Computed values

| Compound | Space group | Case | experiment | Functional | Remark | Result |
|---|---|---|---|---|---|---|
| NbRu5Si4 | P4/mmm | - | - | PET-OMAD-S (machine-learned potential) | - | lowest ω_opt(Γ) (< 0 if imaginary) 53.04 1/cm |
| CaMgF4 | C2/c | - | - | HSE12s | - | calculated maximum bandgap in the neighbourhood of the Fermi energy 9.887 eV; calculated energy gap between occupied and unoccupied states 9.887 eV |
| SrNiIn4 | #63 | - | - | PBEsol | - | enthalpy of formation -0.35 eV atom⁻¹ |
| Li14MnCuO9 | #143 | - | - | r2SCAN | doubtful: the run may have ended in a false, metastable or unconverged electronic or spin state | net magnetization 0.20 Bohr magnetons per atom |
| ZrTi2TaGe2 | #99 | - | - | optB88-vdW | - | density of electronic states g(E) within roughly 0.4 eV on either side of the Fermi level 0.721 states/eV per atom |
| La3Ir4P4 | #71 | neutral N at an interstitial site (N_i), 33-atom cell, μi = μi(pure element) | - | PBEsol | - | E_f 0.49 eV |
| IrAg2Zn5 | #12 | - | - | r2SCAN | - | a 5.587 angstrom; unit-cell edge length b 5.594 angstrom; lattice parameter c 7.955 angstrom |
| Föppl-structure lithium peroxide | - | Ni-on-Li substitution (Ni_Li) (site 2 of 2), 1 out of 16 | - | PBEsol | - | total spin moment ms of the cell 1 μB; largest local spin magnetic moment μ_spin 0.666 μB |
| hexagonal zirconium monoxide | #189 | Re-on-Zr substitution (Re_Zr) (3-fold site), 1 out of 18 | - | HSE06 | - | density of electronic states g(E) within roughly 0.4 eV on either side of the Fermi level 0.182 states/eV per atom |
| barium digermanide | #191 | - | - | r2SCAN | doubtful | density of electronic states g(E) within roughly 0.4 eV on either side of the Fermi level 0.514 states/eV per atom |
| TbH2O2Cl | #11 | (010) slab, slab thickness = 3.6 Å | - | HLE17 | not the ground state | net magnetization 1.00 Bohr magnetons per atom |
| Ca2ZrPt3Ge4 | P-4m2 | neutral Pt vacancy (5-fold site), 30-atom cell | - | r2SCAN+SOC | - | density of electronic states g(E) within roughly 0.4 eV on either side of the Fermi level 0.420 states/eV per atom |
| CaMgCu | #14 | Sn-on-Mg substitution (Sn_Mg), 1 out of 8 | - | r2SCAN | - | a 6.481 angstrom; unit-cell edge length b 5.701 angstrom; lattice parameter c 7.929 angstrom; mean dopant–neighbour distance over the 3 closest atoms 2.762 angstrom; change in average atomic volume -0.820 % |
| CaCu2O3 | Pmmn | Pd substituting for Ca, 1 in 8 | - | r2SCAN | - | density of electronic states g(E) within roughly 0.4 eV on either side of the Fermi level 0.311 states/eV per atom |
| Ag3In | #139 | (100) slab, slab thickness = 8.3 Å | - | LDA | doubtful: it includes the strain energy of another functional's geometry | surface energy γ 1.17 J/m2 |
| VSn2S6 | #148 | nanosheet, 1 layer thick | - | r2SCAN+D3(BJ) | - | average distance from each atom to its closest neighbor 2.426 angstrom; geometric thickness (center to center of the outermost atoms) 2.808 angstrom; a 6.220 angstrom |
| Cu4CrFeSi2Se8 | #38 | - | - | PBEsol | - | net magnetization 0.48 Bohr magnetons per atom |
| Ba3LaO4 | #139 | (100) slab, slab thickness = 13.4 Å | - | r2SCAN+D4 | - | density of electronic states g(E) within roughly 0.2 eV on either side of the Fermi level 0.306 states/eV per atom |
| Mg5Rh2Pt | #55 | Co-on-Pt substitution (Co_Pt), 1 out of 4 | - | MACE-MPA-0 (machine-learned potential) | - | ΔE_sub 2.46 eV |
| Sc6Sb2As3Te | #12 | neutral native Sc interstitial (Sc_i), cell size N_atoms = 36 | - | vdW-DF2 | - | density of electronic states g(E) within roughly 0.4 eV on either side of the Fermi level 0.465 states/eV per atom |
| orthorhombic-II hafnium oxide | - | Pb-on-Hf substitution (Pb_Hf), 1 out of 8 | undoped HfO2 (phase not stated): band gap = 5.8 eV (approximate) | HSE06 | - | calculated maximum bandgap in the neighbourhood of the Fermi energy 2.930 eV; calculated energy gap between occupied and unoccupied states 2.930 eV |
| ordered Ba0.5Ca0.5Ni2Ge | #187 | - | - | PBEsol | - | V/N 18.5 Å³ per atom |
| potassium tetrafluoromanganate(III) | #14 | neutral native K interstitial (K_i), cell size N_atoms = 24 | - | HSE06 | - | calculated maximum bandgap in the neighbourhood of the Fermi energy 1.399 eV; calculated energy gap between occupied and unoccupied states 0.406 eV; total spin moment ms of the cell 17 μB; largest local spin magnetic moment μ_spin 4.449 μB |
| SrFe2P4 | #139 | Se-on-P substitution (Se_P), 1 out of 16 | - | r2SCAN+rVV10 | - | density of electronic states g(E) within roughly 0.4 eV on either side of the Fermi level 0.521 states/eV per atom |